DFT results

Compound & Space group & Case & Method & Remark & Density of states N(E) averaged over approximately E$_{F}$ ± 0.4 eV [states/eV per atom] \\
\hline
CGeSiSn & P-4m2, no. 115 & $\mathrm{Sn_{Si}}^{0}$, supercell of 32 atoms & DFT (PBE) & doubtful & 0.204 \\
CoNi4Al2Si3 & Amm2 & - & LAK & - & 0.373 \\